[PBEsol+U+V (each end's U and V by linear response)] NaV(SO4)F2 (space group P21/m), element: Na: average voltage for full Na extraction (PBEsol+U+V) = 5.08 V